Simulation summary

Task: estimate the DFT-HSE06 result for an interstitial O₂ molecule in a-InGaZnO of composition In:Ga:Zn = 2:1:3 (cavity-adjacent site, triplet η¹-O₂ on In when q = 0, r(In–O) = 2.63 Å, terminal O not metal-coordinated, E_C − E_F = 0, relative to O₂(g)) (remark: a learned potential made the glass; not checked against measurements, and a related check on crystals missed; without dispersion; one site in one model).
Answer: formation energy at charge 0 1.88 eV, formation energy at charge -1 1.19 eV and formation energy at charge -2 0.52 eV